Simulation summary

| Crystal | Symmetry | Method | Result | experiment |
|---|---|---|---|---|
| monoclinic Ag3Al5S9 | P21, monoclinic | r2SCAN+rVV10 | density 3.45 g/cm^3; formation energy ΔEcp relative to the most competing phases 59 meV atom⁻¹; cohesive energy (E_coh) 4.24 eV atom⁻¹ | - |
| orthorhombic MgNiIr4Zn2 | Pmn21, orthorhombic | DFT (r2SCAN) | density 14.89 g/cm^3; formation energy ΔEcp relative to the most competing phases 73 meV atom⁻¹; cohesive energy (E_coh) 4.92 eV atom⁻¹; electronic density of states at the Fermi level N(EF) 0.61 per eV per atom | - |
| orthorhombic CaNb2O4 | Cmm2, orthorhombic | DFT (r2SCAN) | density 5.47 g/cm^3; formation energy ΔEcp relative to the most competing phases -78 meV atom⁻¹; cohesive energy (E_coh) 6.68 eV atom⁻¹ | - |
| tetragonal zinc metaarsenite (ZnAs2O4) | P42/mbc, tetragonal | r2SCAN+rVV10 | density 4.73 g/cm^3; formation energy ΔEcp relative to the most competing phases 15 meV atom⁻¹; cohesive energy (E_coh) 4.14 eV atom⁻¹ | ZnAs2O4 (leiteite, P21/c): density 4.62 g/cm³ (single crystal) |